amorphous SiO2 surface carrying 4.1 × 10¹⁴ OH/cm², band of the rock of CH3 bonded to N (mixed with the rock of CH3 bonded to C; the lower in wavenumber of 2 such; 4 modes per cell) at the reacting site after the step O-H* + O-Hf(NEtMe)3* → (O)2Hf(NEtMe)2* + HNEtMe (earlier: Hf(NEtMe)4 binds at O-H and loses NEtMe as HNEtMe), 1.5 nm² supercell | r2SCAN+rVV10 (remark: such values missed their lab check in r2SCAN+rVV10; one small patch, and a learned potential made the glass; the product may have lower forms) | harmonic IR band position for out-of-plane polarization 1117 cm^-1 | harmonic vibrational frequency (E ∥ surface) 1111 cm^-1
cubic Y2O3, F-Si pair (F_{O}–Si_{Y}), charge 0, C1 symmetry, local vibrational mode: the 3rd highest of 3 | DFT-r2SCAN (remark: its lab check passed, but had no case like this) | wave number within the harmonic approximation 706 cm^-1 | harmonic wavenumber for ²⁸Si → ³⁰Si isotopic substitution at the Si atom of the defect 701 cm^-1